DFT results

| Compound | Space group | Case | Functional | Remark | Conduction-band effective mass [mₑ] |
|---|---|---|---|---|---|
| Ba2ZrTiO6 | Fm-3m | - | DFT (PBEsol) | - | 0.59 |
| InGa2Al2SbAs4 | Cm | - | DFT (PBE) | doubtful: the gap is so narrow that the bands may be inverted | 0.03 |
| Sn2GeSi3N8 | Pm | - | DFT (PBEsol) | - | 0.32 |
| Bi3SbSe3Te3 | - | sheet | revPBE | - | 0.11 |
| Li4TaNb3O12 | R3 | - | DFT (PBEsol) | doubtful | 1.25 |
| zirconium(IV) sulfide | Pca2_1 | - | DFT (PBE) | - | 0.82 |
| In3Se2S | Cm | - | PBE+D3(BJ) | - | 0.09 |
| In2TeSe | R3m | atomically thin sheet, 2L | PBE+D4 | - | 0.14 |
| GaAlPSb | R3m | - | DFT (PBE) | doubtful: the gap is so narrow that the bands may be inverted | 0.14 |
| Cu2InAlO4 | P-3m1 | - | PBEsol+U | - | 0.46 |
| Hf4SeS7 | P3m1 | - | LAK | - | 0.58 |
| palladium diarsenide | C2/c | - | DFT-LDA | - | 0.20 |